DFT results

Formula	Symmetry	Case	Functional	Result
Ba3P2O8	R-3m	+4.5% shear strain between [1-100] and [11-20]	AM05	energy relative to the unstrained cell 3.275 meV/atom; shear stress 1.629 GPa
Ba₂LaTaO₆	R-3, rhombohedral	-1.2% (10-10) biaxial strain	r2SCAN	energy relative to the unstrained cell 2.028 meV/atom; mean in-plane stress, positive in tension -1.957 GPa
zinc blende SiGe	-	under uniaxial strain of +2.25% in the [110] direction, other dimensions fixed	PET-OMat-S (machine-learned potential)	energy relative to the unstrained cell 4.910 meV/atom; uniaxial stress, positive in tension 3.175 GPa
LaYO3	P3m1	-0.75% biaxial strain in the (0001) plane	PBEsol	energy relative to the unstrained cell 1.469 meV/atom; mean in-plane stress, positive in tension -2.035 GPa